Simulation summary

crystal, system, theory, remark, d(Ga–O) of the new bond in the product [Å]
α-cristobalite SiO2(101) with 4.9 single silanols per nm², "reaction Al-O-H* + GaMe3 → Al-O-GaMe2* + CH4 (next cycle's ligand exchange; following O-H* + AlMe3 → O-AlMe2* + CH4 and then O-AlMe2* + H2O → O-AlMe(OH)* + CH4 and then O-AlMe(OH)* + H2O → O-Al(OH)2* + CH4; the grafted Al is bonded to one O and one OH of the surface), 1.63 nm² cell", r2SCAN+rVV10, the reference surface relaxed to a lower form; the starting fragment isn't quite the equation's, 2.06